Calculated properties

Calculations on monoclinic Pt₃Pd₂Ni₃Si₄ (platinum palladium nickel silicide) in Pm with PBE yield a unit-cell edge length a of 6.291 Å, a length of lattice vector b of 3.595 Å and a c of 7.180 Å.
Calculations on indium at the gallium position (In_{Ga}) in cubic spinel zinc gallate (on 1 of 8 sublattice sites) with PBE yield a unit-cell edge length a of 8.525 Å, an average distance from the dopant site to its 6 nearest neighbors of 2.158 Å and a relative variation of the volume per atom of 2.685 %.
With r2SCAN, we obtain for gallium at the manganese position (Ga_{Mn}) in rhombohedral MnS (manganese sulfide) in R3̄m (on 1 of 14 sublattice sites) a unit-cell edge length a of 3.652 Å, a c of 8.959 Å, an average distance from the dopant site to its 6 nearest neighbors of 2.600 Å and a relative variation of the volume per atom of 0.176 %.
Calculations on trigonal CuGaSSe in P3m1 with PBEsol yield a unit-cell edge length a of 3.867 Å and a c of 6.321 Å.
Calculations on lead at the indium position (Pb_{In}) in hexagonal InGa₂N₃ (indium gallium nitride) in P6₃mc (on 1 of 6 sublattice sites) with PBEsol yield a unit-cell edge length a of 3.297 Å, a c of 16.35 Å, an average distance from the dopant site to its 4 nearest neighbors of 2.200 Å and a relative variation of the volume per atom of 1.254 %.
Calculations on Ta3CN2 in Amm2 with PBEsol yield a unit-cell edge length a of 5.826 Å, a length of lattice vector b of 9.005 Å, a c of 5.256 Å, a crystallographic density D_x of 14.04 g/cm3, an average nearest-neighbor distance ⟨d_NN⟩ of 2.083 Å and a minimum interatomic distance of 2.035 Å.
Calculations on trigonal HfSSe in P3m1 with PBE+D3(BJ) yield a unit-cell edge length a of 3.659 Å and a c of 23.67 Å.
Calculations on HfTiN2 in Pmmn with PBE yield a unit-cell edge length a of 3.125 Å, a length of lattice vector b of 4.414 Å, a c of 6.227 Å, a crystallographic density D_x of 9.834 g/cm3, an average nearest-neighbor distance ⟨d_NN⟩ of 2.170 Å and a minimum interatomic distance of 2.140 Å.
With PBE, we obtain for trigonal Ga₃P₂Sb in P3m1 a unit-cell edge length a of 4.049 Å and a c of 20.09 Å.
Calculations on Bi substituting for Te (next to 3 Cd and 1 Mg) in MgCdTe2 in P3m1 (1 in 18) with r2SCAN yield a unit-cell edge length a of 4.594 Å, a c of 7.578 Å, an average distance from the dopant site to its 4 nearest neighbors of 2.868 Å and a relative variation of the volume per atom of 0.369 %.
With PBE, we obtain for trigonal Al₃As₅Ga₃Sb in P3m1 a unit-cell edge length a of 4.109 Å and a c of 20.33 Å.
Calculations on rhombohedral Ta₂C (tantalum hemicarbide) in R3̄m with PBEsol yield a unit-cell edge length a of 3.095 Å, a c of 14.86 Å, a crystallographic density D_x of 15.11 g/cm3, an average nearest-neighbor distance ⟨d_NN⟩ of 2.165 Å and a minimum interatomic distance of 2.165 Å. Measurements on Ta2C (phase not stated) find a density of 15.1 g/cm³ (298 K, specific gravity relative to water).